Computed values

Crystal & Space group & Theory & Result \\
\hline
RbSn2VBr8 & P-1 & r2SCAN+U+rVV10 & average atomic basin volume of rubidium from Bader analysis 29.2 Å^3; average atomic basin volume of tin from Bader analysis 24.7 Å^3; average atomic basin volume of vanadium from Bader analysis 10.3 Å^3; average atomic basin volume of bromine from Bader analysis 37.2 Å^3 \\
Ba2RuNbO6 & Fm-3m & r²SCAN & mean atomic spin moment of ruthenium including its induced spin density 1 μ_B \\
Ca$_2$NF & R3m & r2SCAN shifted to the HSE06 gap & refractive index n (λ → ∞) 2.02; high-frequency relative permittivity 4.09; RI at 589 nm 2.13; long-wavelength birefringence 0.054; birefringence Δn at 589 nm 0.086; V$_d$ 11 \\
SiTe & P$\bar{3}$m1 & r2SCAN+rVV10 & DOS(E$_F$) (with SOC) 0.06 per eV per atom \\
barium magnesium thorium selenide Ba$_2$MgThSe$_5$ & Cmc2$_1$ & r2SCAN+rVV10 & average atomic basin volume of barium from Bader analysis 27.1 Å^3; average atomic basin volume of magnesium from Bader analysis 6.8 Å^3; average atomic basin volume of thorium from Bader analysis 22.2 Å^3; average atomic basin volume of selenium from Bader analysis 37.4 Å^3 \\
zinc beryllium telluride ZnBe$_2$Te$_3$ & Cc & r²SCAN & hydrostatic pressure coefficient of the energy gap -33.0 meV/GPa; calculated dE_g/d ln V 1.84 eV; bulk modulus B 55.7 GPa \\
Pd$_4$CuBi intermetallic & C2/m & r²SCAN & DOS(E$_F$) (with SOC) 0.41 per eV per atom \\
silver scandium plutonium sulfide AgScPuS$_4$ & Imma & r²SCAN & calculated lowest direct bandgap 0.55 eV; calculated E$_g$ (with SOC) 0.46 eV \\